[MACE-MPA-0 (machine-learned potential)] In2AlGaSb3As (P1), Si_In (next to 1 As and 3 Sb), 1 out of 8: substitution energy E_sub = 0.9 eV
[DFT (LDA)] SbSI (Pnma), Te substituting for I, 1 in 8 (remark: doubtful: it includes the strain energy of another functional's geometry): substitution energy E_sub = 1.9 eV
[PBE+D4] barium disilicide (Pnma), In_Si (site 3 of 3), 1 out of 16 (remark: doubtful: it includes the strain energy of another functional's geometry): substitution energy E_sub = 0.6 eV
[rev-vdW-DF2] Hf2CSi (Pmn21), Bi_Si, 1 out of 8 (remark: doubtful: it includes the strain energy of another functional's geometry): substitution energy E_sub = 1.0 eV
[PBE+D3(BJ)] Ti2SSe3 (P3m1), W_Ti (next to 6 Se), 1 out of 8: substitution energy E_sub = 1.8 eV
[DFT-PBEsol] IrCoCu2Al4 (Cmm2), Fe_Cu, 1 out of 8: substitution energy E_sub = 0.8 eV
[DFT-PBEsol] zinc-blende ZnS (F-43m), P substituting for S, 1 in 16 (remark: doubtful): substitution energy E_sub = 2.4 eV
[MACE-MPA-0 (machine-learned potential)] Fe2Ni (P-3m1), Co substituting for Ni, 1 in 9: substitution energy E_sub = -0.1 eV
[DFT-PBEsol] NaLiTaNbO6 (R3), Pb_Na, 1 out of 4 (remark: doubtful): substitution energy E_sub = 3.0 eV
[PET-OMat-S (machine-learned potential)] TaWS2Se2 (P3m1), Br_Se (next to 3 W), 1 out of 8 (remark: doubtful: it includes the strain energy of another functional's geometry): substitution energy E_sub = 1.1 eV
[DFT-PBE] GaAl4As5 (R3m), S substituting for As (site 2 of 5), 1 in 15 (remark: doubtful: it includes the strain energy of another functional's geometry): substitution energy E_sub = 0.4 eV
[DFT-PBE] NbMoCN (P3m1), B_C, 1 out of 9: substitution energy E_sub = 0.1 eV
[PET-OMat-S (machine-learned potential)] TiZrCN (P4mm), B_C (next to 5 Ti and 1 Zr), 1 out of 8: substitution energy E_sub = 0.8 eV
[PET-OMat-S (machine-learned potential)] Al3P2As (Imm2), Sn substituting for Al (next to 2 As and 2 P), 1 in 15: substitution energy E_sub = 1.4 eV
[DFT-r2SCAN] LaYNb2O8 (C2), Hf_Nb (site 2 of 2), 1 out of 4 (remark: doubtful: it includes the strain energy of another functional's geometry): substitution energy E_sub = 0.7 eV
[LAK] ScIn3O6 (R3), Ti substituting for Sc, 1 in 4 (remark: doubtful: it includes the strain energy of another functional's geometry): substitution energy E_sub = 2.0 eV
[PET-OMAD-S (machine-learned potential)] stannite copper cadmium tin sulfide, N_S, 1 out of 16: substitution energy E_sub = 2.1 eV
[DFT-PBE] Al2PAs (R3m), Sn substituting for Al (next to 3 As and 1 P), 1 in 14 (remark: doubtful: it includes the strain energy of another functional's geometry): substitution energy E_sub = 2.0 eV
[MACE-MPA-0 (machine-learned potential)] orthorhombic ditungsten carbide, Cl_C, 1 out of 8: substitution energy E_sub = 4.6 eV
[WC] SnSi3O8 (Immm), Bi substituting for Sn, 1 in 4 (remark: doubtful: it includes the strain energy of another functional's geometry): substitution energy E_sub = 4.5 eV
[DFT-PBE] rocksalt sodium fluoride (Fm-3m), Li_Na, 1 out of 16 (remark: doubtful: it includes the strain energy of another functional's geometry): substitution energy E_sub = -0.1 eV
[r2SCAN+rVV10] Ga5AlN6 (P3m1), Ge_Ga (site 5 of 5), 1 out of 20 (remark: doubtful): substitution energy E_sub = 2.6 eV
[DFT-r2SCAN] WNb3 (Pmmm), Ta_Nb (site 2 of 3), -0.8% equibiaxial strain in (100) ∥ cubic {110}, replacing 1 in every 24: substitution energy E_sub = 0.0 eV
[DFT-PBEsol] Sr2Sc2CAs2 (P-6m2), Ge_C, 1 out of 4: substitution energy E_sub = -1.7 eV